Ga on Si's site near the interface of SiO2 on the polar faces of GaN (1.3 Å into the amorphous SiO2 from interface 2, the N face, (000-1), of GaN against SiO2, at a site bonded to 1 N + 3 O) was studied in hybrid DFT (HSE06) (remark: one site in one model), where its total spin magnetic moment (q = +1) equals 0.00 μB, its nearest-neighbor distance of the Ga atom, to O, charge state +1 equals 1.747 angstrom and its IAO partial charge on Ga (charge state +1) equals 1.11 e.
an O vacancy with added NH near the interface of amorphous HfO2 on amorphous In2O3 (distance from interface 1 into the amorphous HfO2: 2.0 Å) was studied in hybrid DFT (HSE06) (remark: one site in one model; the passivant doesn't stay bonded at the defect), where its total spin magnetic moment (q = +5) equals 1 μB and its Hirshfeld spin moment of the N atom carrying the most spin, charge state +5 equals 0.43 μB.
Within hybrid DFT (HSE06), an O vacancy with added F near the interface of amorphous HfO2 on amorphous SiO2 (5.5 Å into the amorphous SiO2 from interface 1) (remark: one site in one model) is found to have a total spin magnetic moment (q = +1) of 0.00 μB, a nearest-neighbor distance of the F atom, to Si, charge state +1 of 1.687 angstrom and an IAO partial charge on F (charge state +1) of -0.44 e.
one P atom on a suspended h-BN monolayer with a N-centred tetravacancy (the N and its three nearest neighbours removed) (deepest site) was studied in HSE06-D3(BJ) on r2SCAN+rVV10 geometries (remark: bonds of the sheet break open), where its M_tot (spin) equals 1 μB, its magnitude of the strongest oppositely oriented atomic moment, PAW-sphere integration equals 0.57 μB, its largest absolute atomic moment inside the PAW augmentation sphere equals 0.57 μB and its calculated zone-center energy gap in a periodic sheet of 68 atoms equals 1.30 eV.
isolated HCl molecule on an unsupported 1H-MoS2 monolayer containing a vacancy of one Mo together with all six of its S neighbours (dissociative chemisorption state) was studied in rev-vdW-DF2 on r2SCAN+rVV10 geometries (remark: one such state, which may not be the lowest), where its M_tot (spin) equals 2 μB.
a Ge dangling bond (backed by three Si) with added F near the interface of SiO2 on relaxed Si0.75Ge0.25(001) (0.6 Å from interface 2 on the Si0.75Ge0.25 side) was studied in hybrid DFT (HSE06) (remark: one site in one model), where its total spin magnetic moment (q = 0) equals 0.00 μB, its nearest-neighbor distance of the F atom, to Ge, charge state 0 equals 1.751 angstrom and its IAO partial charge on F (charge state 0) equals -0.53 e.
Within hybrid DFT (HSE06), an O dangling bond (backed by one Si) with Cl in place of the O near the interface of SiO2 on Si0.5Ge0.5(001) strained to Si (distance from interface 1 into the amorphous SiO2: 5.5 Å) (remark: one site in one model) is found to have a total spin magnetic moment (q = 0) of 0.00 μB, a nearest-neighbor distance of the Cl atom, to Si, charge state 0 of 2.029 angstrom and an IAO partial charge on Cl (charge state 0) of -0.31 e.
a trivalent silicon center (three Si-Si back bonds) plus added bromine near the (001) Si/HfO2 boundary (0.6 Å into the silicon from its upper (001) interface with HfO2 (interface 1)) was studied in hybrid DFT (HSE06) (remark: one site in one model), where its total spin magnetic moment (q = 0) equals 0.00 μB, its nearest-neighbor distance of the Br atom, to Si, charge state 0 equals 2.249 angstrom and its IAO partial charge on Br (charge state 0) equals -0.14 e.
a Ga dangling bond with two Sb and one O back-bond near the Al2O3/Ga-terminated GaSb(001) interface (0.0 Å beneath interface 1 in GaSb, upper cation-terminated (001) GaSb–Al2O3 interface) was studied in hybrid DFT (HSE06) (remark: one site in one model), where its total spin magnetic moment (q = 0) equals 1 μB, its nearest-neighbor distance of the Ga atom, to O, charge state 0 equals 1.877 angstrom, its IAO partial charge on Ga (charge state 0) equals 0.29 e and its Hirshfeld spin moment of the Ga atom carrying the most spin, charge state 0 equals 0.38 μB.
B interstitial within a freestanding 1T-SnS2 monolayer was studied in hybrid DFT (HSE06) (remark: such sites, shapes and spins missed their lab check), where its net magnetic moment from spin at q = +2 equals 1 μB, its d_NN(B–S), q = +2 equals 1.88 angstrom, its Q_B(B) at q = +2 equals 1.29 e, its net magnetic moment from spin at q = +1 equals 0.0 μB, its d_NN(B–S), q = +1 equals 1.93 angstrom and its Q_B(B) at q = +1 equals 1.03 e.
Within hybrid DFT (HSE06), Al on Si's site near the interface of SiO2 on Si(001) (model 3) (layer: amorphous SiO2, distance from interface 2: 1.6 Å, bonded atoms: 4 O) (remark: one site in one model) is found to have a total spin magnetic moment (q = -1) of 0.00 μB, a nearest-neighbor distance of the Al atom, to O, charge state -1 of 1.726 angstrom and an IAO partial charge on Al (charge state -1) of 1.38 e.
an N vacancy near the interface of pseudomorphic Al0.5Ga0.5N on GaN(0001) (1.5 Å into the Al0.5Ga0.5N from interface 2, the N face, (000-1), of GaN against Al0.5Ga0.5N, at a site bonded to 2 Al + 2 Ga) was studied in hybrid DFT (HSE06) (remark: one site in one model), where its total spin magnetic moment (q = 0) equals 1 μB, its closest Al···Ga approach across the vacancy at charge state 0 equals 2.96 angstrom and its Hirshfeld spin moment of the Ga atom carrying the most spin, charge state 0 equals 0.24 μB.
Within hybrid DFT (HSE06), the Zr_Si substitutional defect near the interface of Hf0.5Zr0.5O2(100) in its orthorhombic phase on amorphous SiO2 (layer: amorphous SiO2, distance from interface 1: 2.0 Å, bonded atoms: 4 O) (remark: one site in one model) is found to have a total spin magnetic moment (q = 0) of 0.00 μB, a nearest-neighbor distance of the Zr atom, to O, charge state 0 of 1.937 angstrom and an IAO partial charge on Zr (charge state 0) of 1.71 e.
interstitial O near the HfO2/GaN(0001) interface (0.5 Å into the GaN from interface 1, the Ga face, (0001), of GaN against HfO2, bonded to 4 Ga at charge +1, bonded to 1 Ga + 1 Hf + 1 N at charge 0) was studied in hybrid DFT (HSE06) (remark: one site in one model; the defect moves or rebonds away from this site; its depth differs with its charge), where its total spin magnetic moment (q = +1) equals 1 μB, its nearest-neighbor distance of the O atom, to Ga, charge state +1 equals 1.977 angstrom, its IAO partial charge on O (charge state +1) equals -0.71 e and its Hirshfeld spin moment of the N atom carrying the most spin, charge state +1 equals 0.61 μB.
Within hybrid DFT (HSE06), substitutional nitrogen (N_O) with additional fluorine near the a-Al2O3/a-InGaZnO4 heterointerface (distance from interface 1 into the amorphous InGaZnO4: 2.5 Å) (remark: one site in one model) is found to have a total spin magnetic moment (q = +3) of 1 μB and a Hirshfeld spin moment of the N atom carrying the most spin, charge state +3 of 0.51 μB.
Within hybrid DFT (HSE06), interstitial O near the a-HfO2/a-In3GaZn2O8 interface (interface 1, 1.0 Å into a-HfO2, bonds to 2 Hf + 1 O + 1 Zn (q = +2) and to 1 Hf + 1 In + 1 Zn (q = -2)) (remark: one site in one model) is found to have a total spin magnetic moment (q = 0) of 0.00 μB, a d(O–O), shortest bond of the O atom, q = 0 of 1.448 angstrom and an IAO partial charge on O (charge state 0) of -0.55 e.
a Si dangling bond (backed by two C and one N) with added SH near the interface of nitrided SiO2 on 4H-SiC(11-20) (site 0.7 Å into 4H-SiC from slab interface 1) was studied in hybrid DFT (HSE06) (remark: one site in one model; its depth differs with its charge), where its total spin magnetic moment (q = 0) equals 0.00 μB.
Within hybrid DFT (HSE06), O vacancy in the vicinity of the a-SiO2/a-ZrO2 interface (layer: amorphous ZrO2, distance from interface 2: 2.0 Å, bonded atoms: 3 Zr) (remark: one site in one model) is found to have a total spin magnetic moment (q = 0) of 0.00 μB and a smallest Zr-Zr interatomic distance across the vacant site (charge state 0) of 3.18 angstrom.
Within rev-vdW-DF2 on r2SCAN+rVV10 geometries, one phosphorus atom on suspended monolayer 1H-WS2 with a single top-side sulfur vacancy (landing site on approach from below) is found to have a M_tot (spin) of 1 μB.
Within HSE06-D3(BJ) on r2SCAN+rVV10 geometries, one O2 molecule on free-standing graphene with a divacancy (physisorbed configuration) (remark: the molecule can also react with the sheet) is found to have a M_tot (spin) of 2 μB.
a germanium vacancy close to the Ge(001)/HfO2 interface (0.5 Å into the Ge from interface 1, the upper (001) face of Ge against HfO2, at a site bonded to 2 Ge + 2 O) was studied in hybrid DFT (HSE06) (remark: one site in one model), where its total spin magnetic moment (q = 0) equals 0.00 μB and its closest O···Ge approach across the vacancy at charge state 0 equals 1.78 angstrom.
H interstitial close to the Ge(001)/Al2O3 interface (6.8 Å deep on the Ge side of interface 2, lower Ge(001)/Al2O3, 2 Ge bonds at q = +1, 1 Ge bonds at q = -1) was studied in hybrid DFT (HSE06) (remark: one site in one model), where its total spin magnetic moment (q = +1) equals 0.00 μB, its nearest-neighbor distance of the H atom, to Ge, charge state +1 equals 1.665 angstrom and its IAO partial charge on H (charge state +1) equals -0.10 e.
Within hybrid DFT (HSE06), an As vacancy–F complex in the interface region of Al2O3 on the As-terminated (001) surface of GaAs (depth 0.7 Å in the GaAs, upper As-terminated (001) face against Al2O3, interface 1) (remark: one site in one model; its depth differs with its charge) is found to have a total spin magnetic moment (q = 0) of 0.00 μB, a nearest-neighbor distance of the F atom, to Al, charge state 0 of 1.748 angstrom and an IAO partial charge on F (charge state 0) of -0.51 e.
Within RPBE-D3(0) on r2SCAN+rVV10 geometries, one B atom on free-standing monolayer 1H-WSe2 with two Se vacancies, one in each face and as close as they can be (where it lands) (remark: bonds of the sheet break open) is found to have a M_tot (spin) of 1 μB.
free-standing 2H-WS2 monolayer with an adsorbed Ca atom was studied in hybrid DFT (HSE06) (remark: the spin is unsure; a carrier spreads over the cell; such sites, shapes and spins missed their lab check), where its net magnetic moment from spin at q = 0 equals 2 μB.
interstitial O near the a-Al2O3/a-In3GaZn2O8 interface (defect 2.8 Å deep in amorphous In3GaZn2O8 from interface 1, attached to 1 In, 1 O and 1 Zn when its charge is +2, to 1 Al, 2 In and 1 Zn when it is -2) was studied in hybrid DFT (HSE06) (remark: one site in one model), where its total spin magnetic moment (q = +1) equals 1 μB, its d(O–O), shortest bond of the O atom, q = +1 equals 1.300 angstrom, its IAO partial charge on O (charge state +1) equals -0.21 e and its Hirshfeld spin moment of the O atom carrying the most spin, charge state +1 equals 0.54 μB.
V_O near the interfaces of a HfO2/SiO2 bilayer on Si(110) (SiO2 side of interface 1 between the upper Si(110) surface and amorphous SiO2, depth 0.8 Å, site coordinated to 2 Si) was studied in hybrid DFT (HSE06) (remark: one site in one model), where its total spin magnetic moment (q = 0) equals 0.00 μB and its smallest Si-Si interatomic distance across the vacant site (charge state 0) equals 2.51 angstrom.
Within hybrid DFT (HSE06), C occupying one Si site near the interface between (0001)-oriented 4H-SiC and its Al2O3 overlayer (3-C, 1-O bonded site 1.0 Å into 4H-SiC from interface 1, Si face (0001) against Al2O3) (remark: one site in one model) is found to have a total spin magnetic moment (q = +1) of 1 μB, a nearest-neighbor distance of the C atom, to O, charge state +1 of 1.286 angstrom, an IAO partial charge on C (charge state +1) of 0.40 e and a Hirshfeld spin moment of the C atom carrying the most spin, charge state +1 of 0.56 μB.
Within hybrid DFT (HSE06), oxygen vacancy (V_O) in the vicinity of the HfO2/GaAs(110) interface (0.8 Å into the amorphous HfO2 from interface 1, the upper (110) face of GaAs against HfO2, at a site bonded to 1 Ga + 2 Hf) (remark: one site in one model) is found to have a total spin magnetic moment (q = 0) of 0.00 μB and a closest Ga···Hf approach across the vacancy at charge state 0 of 3.13 angstrom.
interstitial H near the amorphous SiO2/β-Ga2O3(-201) interface (5.2 Å into the β-Ga2O3 from interface 2, bonded to 1 O at charge +1, bonded to 2 Ga at charge -1) was studied in hybrid DFT (HSE06) (remark: one site in one model; the H stays a proton, with its electrons on the stack's own atoms), where its total spin magnetic moment (q = 0) equals 1 μB, its nearest-neighbor distance of the H atom, to O, charge state 0 equals 1.004 angstrom, its IAO partial charge on H (charge state 0) equals 0.31 e and its Hirshfeld spin moment of the Ga atom carrying the most spin, charge state 0 equals 0.26 μB.
Within r2SCAN+rVV10, one bromine atom on suspended defect-free monolayer 1H-MoS2 (transition-state structure for through-plane transport) (remark: bonds of the sheet break open; new bonds form within the sheet; the top may be in a higher spin state) is found to have a M_tot (spin) of 1 μB.
N_O near the Al2O3/Al0.25Ga0.75N(0001) interface (1.1 Å into amorphous Al2O3 from interface 2 (N face, (000-1), of Al0.25Ga0.75N), site bonded to 3 Al) was studied in hybrid DFT (HSE06) (remark: one site in one model), where its total spin magnetic moment (q = -1) equals 0.00 μB, its nearest-neighbor distance of the N atom, to Al, charge state -1 equals 1.754 angstrom and its IAO partial charge on N (charge state -1) equals -1.16 e.